DFT results

W7ReSi4 in P4/mmm, (001) surface, slab: large
functional: RPBE
adsorption energy of H2O by RPBE: -0.25 eV
adsorption energy of NH3 by RPBE: -0.76 eV
adsorption energy of H2O less that of NH3 by RPBE: 0.51 eV

Hf5CO8 in P-3m1
functional: DFT (r2SCAN)
volume: 11.1 Å³ per atom

VSiAs in Pnma
functional: DFT-PBEsol
formation energy: -0.49 eV per atom

NaIrSi in P4/nmm
functional: DFT (r2SCAN)
density: 7.10 g/cm³
energy above competing phases: -1 meV/atom
cohesive energy: 4.85 eV/atom
states at Fermi level: 0.18 per eV per atom

Ba2BiMgO6 in Fm-3m
functional: r²SCAN+rVV10
net magnetic moment: 0.10 μB per atom

Pt7Ag5B2 in P31m
functional: DFT (r2SCAN)
volume: 14.9 Å³ per atom

Co3NiPt5 in C2
functional: DFT (r2SCAN)
largest atomic moment: 2.20 μB
magnetisation: 0.83 T
size of the spin polarisation at Fermi level: 54 %
lead of parallel spins over the best other order: 58 meV per magnetic atom

MnFe5Si4 in Cmcm, V_Fe^0
functional: DFT (r2SCAN)
change of the net moment by a vacancy: -0.72 μB

Zn3AlAsS3 in Pmn21
functional: hybrid DFT (HSE06)
calculated band gap: 2.86 eV

Ac3BiSe3 in R3c
functional: DFT (r2SCAN)
density: 8.37 g/cm³
energy above competing phases: 29 meV/atom
cohesive energy: 4.96 eV/atom

RbCaAu2As2 in P-3m1
functional: r²SCAN, harmonic
lowest optical phonon at Γ (negative if imaginary) by r2SCAN: 41 cm⁻¹
highest phonon at Γ without the LO shift by r2SCAN: 191 cm⁻¹
lowest phonon among the waves that double the cell (negative if imaginary) by r2SCAN: 22 cm⁻¹
most imaginary phonon (negative, or 0 if there is none) by r2SCAN: 0 cm⁻¹
top of the phonon spectrum by r2SCAN: 213 cm⁻¹
mean phonon frequency by r2SCAN: 107 cm⁻¹

NaMg3AlTe5 in P213
functional: r²SCAN+rVV10
density: 3.99 g/cm³
energy above competing phases: 30 meV/atom
cohesive energy: 3.20 eV/atom

Ta3Ir12Ge2 in Amm2
functional: DFT (r2SCAN)
density: 19.16 g/cm³
energy above competing phases: 97 meV/atom
cohesive energy: 7.40 eV/atom
states at Fermi level: 0.48 per eV per atom

Th3Mg4Sn2As8 in R-3m
functional: r²SCAN+rVV10
net magnetic moment: 0.00 μB per atom

Co31Pt9Cu6Ge2 in P3m1
functional: DFT (r2SCAN)
density: 11.91 g/cm³
energy above competing phases: 47 meV/atom
cohesive energy: 4.83 eV/atom
states at Fermi level: 0.46 per eV per atom

BaCaPd4Si4 in Pmma, (012) surface
functional: DFT (r2SCAN)
work function: 3.55 eV